DFT results

r²SCAN+U gives LiNbO3-type FeScO3 [R3c] a shear modulus of 85 GPa and a Young's modulus of 224 GPa.

Boltzmann equation in r²SCAN, with Te's mass set to 32 gives monoclinic Ge(TeO3)2 [P21/c] (temperature: 300, mass of: Te, mass: 32.0) a share of the lattice thermal conductivity that is tunnelling between modes at 300 K by the Boltzmann equation in r2SCAN, with one element's mass changed of 3.12 %, a share of the heat-carrying phonons' scattering that is by four-phonon collisions at 300 K by the Boltzmann equation in r2SCAN, with one element's mass changed of 6.9 %, a free path beyond which half of the heat is carried at 300 K by the Boltzmann equation in r2SCAN, with one element's mass changed of 49.0 nm, a lattice thermal conductivity along a at 300 K by the Boltzmann equation in r2SCAN, with one element's mass changed of 12.17 W/(m K), a lattice thermal conductivity along b at 300 K by the Boltzmann equation in r2SCAN, with one element's mass changed of 5.83 W/(m K) and a lattice thermal conductivity along c at 300 K by the Boltzmann equation in r2SCAN, with one element's mass changed of 8.87 W/(m K).

r2SCAN predicts that a (211) slab of tetragonal PtPb2 [I4/mcm] has a surface energy of 0.42 J/m².

r2SCAN predicts that TiPtGa [P63/mmc] has an energy of formation of -0.89 eV per atom.